DFT results

CuZn₂Al (I4/mmm), V(Zn)×, cell size N_atoms = 36 by HSE12s → DOS near E_F (about ±0.4 eV) 0.284 states/eV per atom
L12 Fe3Ga (Pm-3m), V substituting for Fe, 1 in 24 by GAM (remark: doubtful) → DOS near E_F (about ±0.4 eV) 0.645 states/eV per atom, spin polarization near E_F -38.42 %, total magnetization of the cell 54.47 μ_B, max. atomic spin moment m_s 2.577 μ_B
BaAg₆In₆ (C2/m), Ba(In)× (site 1 of 3), cell size N_atoms = 26 by SOGGA → DOS near E_F (about ±0.4 eV) 0.369 states/eV per atom
Co₂Pd₇Ni₅ (P3m1), Ag(Ni) (site 5 of 5), dopant: Ag, 20% by GGA-PBEsol → DOS near E_F (about ±0.4 eV) 1.363 states/eV per atom, spin polarization near E_F -58.10 %, total magnetization of the cell 8.519 μ_B, max. atomic spin moment m_s 2.026 μ_B
La₄RhO₇ (C2/m), Hᵢ×, cell size N_atoms = 36 by HSE → DOS near E_F (about ±0.4 eV) 0.096 states/eV per atom
Hf₃Zr₂S₈Te₂ (P3̄m1), Cl(S) (site 1 of 4), substitution level 1/32 by BEEF-vdW → DOS near E_F (about ±0.4 eV) 0.261 states/eV per atom
SnSiCo₆Ge₄ (P6/mmm) by GGA-PBEsol (remark: doubtful) → DOS near E_F (about ±0.4 eV) 0.565 states/eV per atom
K₂HfTaO₆ (Fm3̄m) by OFR2 → DOS near E_F (about ±0.4 eV) 0.481 states/eV per atom